Cu replacing Fe in Fe2Co3Pt3 [Pmmm] (1-in-8 replacement) was studied in PET-OMat-S (machine-learned potential), where its substitution energy equals 0.56 eV. Zn replacing Ga in PuGa3 [P63/mmc] (1-in-18 replacement) was studied in r2SCAN (remark: not the ground state; doubtful: it includes the strain energy of another functional's geometry), where its substitution energy equals 0.06 eV. Mn replacing Ti (site 2 of 3) in Ti4Pt3 [R-3] (1-in-16 replacement) was studied in PBEsol, where its substitution energy equals 0.65 eV. B substituting for C in Si11C [P3m1] (1 in 4) was studied in LDA (remark: doubtful: it includes the strain energy of another functional's geometry), where its substitution energy equals -1.27 eV. Within HSE06, Co replacing In in TlSe-type In0.5Ga0.5Te (1-in-8 replacement) (remark: doubtful: it includes the strain energy of another functional's geometry) is found to have a substitution energy of 1.79 eV. Within r2SCAN, Zn replacing Al (3-fold site) in π-phase Mg3FeAl9Si5 (1-in-18 replacement) (remark: doubtful) is found to have a substitution energy of 0.28 eV. Within vdW-DF-C09, Mo replacing vanadium in ZrNbV4 [F-43m] (1-in-16 replacement) (remark: doubtful: it includes the strain energy of another functional's geometry) is found to have a substitution energy of -0.43 eV. Within r²SCAN+SOC, Pt replacing Ta in L12 TaRh3 [Pm-3m] (1-in-8 replacement) is found to have a substitution energy of 3.11 eV. Within PBEsol, Be replacing Ge in rutile GeO2 [P42/mnm] (1-in-8 replacement) (remark: doubtful) is found to have a substitution energy of 2.79 eV. Within r²SCAN+SOC, La replacing Ba in BaIrCu [C2/m] (1-in-12 replacement) (remark: doubtful: it includes the strain energy of another functional's geometry) is found to have a substitution energy of -0.72 eV. Sb replacing Ge (next to 4 Si) in ordered Si0.5Ge0.5 [P-4m2] (1-in-32 replacement) was studied in HSE06 (remark: doubtful: it includes the strain energy of another functional's geometry), where its substitution energy equals 1.06 eV. Within LDA, As substituting for P (next to 2 Ga and 2 In) in In3Ga5P2Sb6 [Pmm2] (1 in 4) (remark: doubtful: it includes the strain energy of another functional's geometry) is found to have a substitution energy of -0.07 eV.